DFT results

m-HfO$_{2}$, substitutional As impurity at the O site, O site surrounded by 3 Hf atoms averaging 2.08 Å away, m$_{tot}$(q = +1) = 0 μB, m$_{tot}$(q = 0) = 1 μB by DD-r2SCAN (remark: it has rearranged away from the named sites; a lower electronic state was found; one charge is never the lowest (negative U); the host also self-traps holes; such barriers missed their lab check, and real ones can be far lower) => classical capture barrier from the configuration-coordinate curves (hole capture at charge 0) 2.21 eV, Marcus capture barrier (hole capture at charge 0) 0.62 eV